{"compound": "monoclinic La₂AgAuSi₂", "space_group": "No. 12", "method": "DFT-PBEsol", "DOS near EF (about ±0.4 eV) [states/eV per atom]": 0.553, "Voigt–Reuss–Hill shear modulus [GPa]": 43.90, "polycrystalline Young's modulus (Hill) [GPa]": 113.3, "highest Gamma-point phonon wavenumber of the calculated cell [cm^-1]": 305.9, "Poisson's ratio (Hill)": 0.290, "longitudinal wave speed cL in a polycrystal [km s⁻¹]": 4.362}
{"compound": "tetragonal Ir₃Co₄", "space_group": "No. 139", "method": "DFT-r2SCAN", "mean atomic volume [Å^3/atom]": 12}
{"compound": "rhombohedral Hf₈CN₄", "space_group": "No. 166", "system": "S_N defect (site 2 of 2), site fraction 1/8", "method": "DFT-HSE06", "DOS near EF (about ±0.4 eV) [states/eV per atom]": 0.355}
{"compound": "tetragonal VRuGa", "space_group": "No. 107", "system": "Mn_V defect, site fraction 1/9", "method": "DFT-r2SCAN", "lattice parameter a [angstrom]": 3.021, "unit cell dimension c [angstrom]": 8.889, "mean distance between the dopant and its 14 nearest neighbours [angstrom]": 2.775, "relative change in volume per atom [%]": 0.135}
{"compound": "NbRu2Fe", "space_group": "P4/mmm", "method": "DFT-PBEsol", "lattice parameter a [angstrom]": 3.102, "unit cell dimension c [angstrom]": 5.890, "volumetric mass density [g cm⁻³]": 10.28, "average nearest-neighbor distance ⟨dNN⟩ [angstrom]": 2.625, "closest atom–atom distance [angstrom]": 2.608}
{"compound": "orthorhombic Pd₃Se", "space_group": "No. 63", "system": "(100)-oriented surface, 11.5 Å thick film", "method": "TM", "remark": "doubtful: it includes the strain energy of another functional's geometry", "surface formation energy [J/m2]": 1.7}
{"compound": "hexagonal Hf₃Zr₃FeSn₂", "space_group": "No. 189", "method": "PET-OMat-S (machine-learned potential)", "elastic tensor component C44 [GPa]": 73.17, "highest Gamma-point phonon wavenumber of the calculated cell [cm^-1]": 210.7, "energy of mixing ΔE_mix (reference states: Zr₆FeSn₂ and Hf₆FeSn₂, both in space group P6̄2m) [meV per atom]": 24.65, "Poisson's ratio (Hill)": 0.278, "longitudinal wave speed cL in a polycrystal [km s⁻¹]": 4.369, "transverse elastic wave velocity in the polycrystal [km s⁻¹]": 2.421}
{"compound": "Pb5Sn2Se2Te5", "space_group": "Cm", "system": "Ga substituting for Sn (next to 3 Se and 3 Te), 1 in 6", "method": "DFT-HSE06", "theoretical max. energy gap near EF [eV]": 0.591, "theoretical occupied-unoccupied gap [eV]": 0.000}